A zinc-for-lanthanum substitution (Zn_La) in hexagonal La2O3 in P-3m1 (net spin 1 μB at charge 0 and 0 μB at charge -1) was studied in HSE06 (remark: the same atoms are lower as another defect; the host itself traps this carrier about as well), where its (-/0) thermodynamic transition level above the valence band edge equals 0.76 eV and its (-/0) thermodynamic transition level below the conduction band edge equals 4.48 eV.
Within r2SCAN+rVV10, polar orthorhombic ZrO2 (space group 29) with cation-site Zn at 3.12% and compensating O vacancies on 1.56% of the O sublattice ((001) film at -2% biaxial strain, one quasi-random Zr31ZnO63 cell) is found to have a density of 6.134 g/cm3 and an effective polar optical phonon frequency of 311 1/cm.
An iron-for-silicon substitution (Fe_Si) in 3C-SiC (charge -1, 5 unpaired electrons) was studied in r2SCAN, where its distance between Fe and its 4 nearest C neighbours equals 2.00 Å and its k_stretch(Fe–C) for the 4 nearest C atoms equals 8.4 eV/Å².
Within HSE06 on r2SCAN geometries, a Zn atom (bonded to 4 O; 3.10 Å from the defect) at interstitial H (charge +1; as a hydroxyl; nearest metals In at 2.6 Å, In at 2.6 Å, Ga at 2.8 Å, Zn at 3.1 Å and In at 3.1 Å) in underdense amorphous InGaZnO4 of density 5.53 g/cm³ (remark: such values missed their lab check; a learned potential made the glass; includes a lasting rearrangement of the glass) is found to have a ⁶⁷Zn quadrupole coupling C_Q (eQV_zz/h) of 24.8 MHz.